zinc-blende SiGe (space group F-43m, cubic), C_Si-H_i associate, an ordered alloy, charge 0, spin 1/2, about C3v symmetry, nucleus: Ge with 4 Si at 2.40 to 2.41 Å, 3.92 Å from the atom with the most spin, mean of 6 alike / DD-PBE0 on HSE06 geometries (remark: the isotropic part lacks core polarization) / a_iso(⁷³Ge) -3.29 MHz / ⁷³Ge axial hyperfine parameter b (defined by A∥ = a + 2b) -0.18 MHz